DFT results

## amorphous SiO2 with 4.1 OH groups per square nanometer, reaction (O)2Hf(NEtMe)2* + H2O → (O)2Hf(NEtMe)(OH)* + HNEtMe (co-reactant's ligand exchange; following O-H* + Hf(NEtMe)4 → O-Hf(NEtMe)3* + HNEtMe and then O-H* + O-Hf(NEtMe)3* → (O)2Hf(NEtMe)2* + HNEtMe; the grafted Hf is bonded to two O of the surface), 1.45 nm² cell
r²SCAN+rVV10 results
remark: this method missed its lab check on barriers; one patch of a glass that a learned potential made; the reference surface relaxed to a lower form
activation energy from the adsorbed state: 0.22 eV
apparent barrier referenced to separated reactants: -0.69 eV
reverse activation energy from the adsorbed products: 0.77 eV
ΔE‡_overall, largest rise from any state to a subsequent one, desorption step included: 1.17 eV

## Si(111), with one H on each top Si atom, etch step (*Si)3Si• + HCl(g) → (*Si)3SiCl + H(g) (the dangling bond taking Cl from HCl), 1.15 nm² cell
r²SCAN+rVV10 results
remark: this method missed its lab check on barriers; semilocal DFT tends to lower or remove radicals' barriers
activation energy from the adsorbed state: 0.69 eV
ΔE‡ measured from the separated reactants: 0.49 eV
reverse activation energy relative to the adsorbed products: 0.23 eV